DFT results

1T-SiTe$_2$ (+1.5% strain applied along the [11$\bar{2}$0] axis) was studied in r²SCAN+D3(BJ), where its cell volume per atom equals 27.9 A^3/atom.

Ca1 Hf2 O6 Sr1 in I$\bar{4}$2m was studied in r2SCAN meta-GGA, where its cell volume per atom equals 13.2 A^3/atom.

Within BEEF-vdW, Fe1 Ga4 Ir3 in Im$\bar{3}$m is found to have a cell volume per atom of 13.9 A^3/atom.

Within r2SCAN meta-GGA, Hf1 O2 Ti1 Zr2 in P1 is found to have a computed energy band gap of 0.00 eV.

Fe1 O6 Sr2 Ta1 in P4/mmm was studied in WC, where its D(E) averaged from about 0.2 eV below to about 0.2 eV above E$_F$ equals 0.262 states/eV per atom, its electron spin polarization in an energy window around E$_F$ equals -46.55 % and its largest single-site spin moment (m$_{max}$) equals 3.217 Bohr magnetons.

Ni2 Te1 in Cmcm (in the Ni$_2$Se lattice) was studied in PBEsol+DMFT, where its maximum PM-phase persistent d-shell moment equals 0.136 Bohr magnetons, its largest unscreened (instantaneous) d-shell local moment equals 0.999 Bohr magnetons and its quasi-particle mass in units of the bare band mass equals 1.485.

Ca4 In3 Mg1 in R$\bar{3}$m was studied in r2SCAN meta-GGA, where its cell volume per atom equals 28.7 A^3/atom.

When SnO2 (P42/mnm) is measured, the band gap is 3.6 eV (bulk). Within SCAN, rutile SnO2 in P42/mnm is found to have a computed lowest direct band-gap energy E$_{dir}$ of 1.660 eV.

Within HSE06 hybrid DFT, Ag2MgSiO4 in I-4 (at 8 GPa) is found to have a cell volume per atom of 12.2 A^3/atom.

Within HSE06 hybrid DFT, As1 Ca1 H1 Mn1 in P4/nmm (at 5 GPa) is found to have a D(E) averaged from about 0.2 eV below to about 0.2 eV above E$_F$ of 0.199 states/eV per atom, an electron spin polarization in an energy window around E$_F$ of -26.45 % and a largest single-site spin moment (m$_{max}$) of 2.742 Bohr magnetons.

Within DFT-LDA, S10 V4 Zr1 in P$\bar{3}$m1 (under biaxial strain of -3% in the (0001) plane, other dimensions fixed) is found to have a net magnetization of 0.00 Bohr magnetons per atom.

Within GGA-PBEsol, Pb2Mg3S4Se in R3m is found to have a computed lowest direct band-gap energy E$_{dir}$ of 1.227 eV.

Within r2SCAN meta-GGA, Cr1 Ru2 in C2/m (under biaxial strain of -2.4% in the (001) plane) is found to have a cell volume per atom of 12.5 A^3/atom.

Within r²SCAN0, double perovskite Sr2AlTaO6 in Fm-3m is found to have a computed lowest direct band-gap energy E$_{dir}$ of 6.243 eV and a median energy of optical excitations of 12.42 eV.

Within DFT-LDA, Ag1 Sc1 Sr1 Te3 in P2$_1$/m is found to have a computed energy band gap of 0.29 eV.

Within PET-MAD-S 1.6+D3(BJ) (machine-learned potential), C11H6ClO3P in P-1 (at 1.5 GPa) (remark: without LO-TO splitting) is found to have a highest-frequency Γ mode without LO–TO splitting of 3271 cm⁻¹.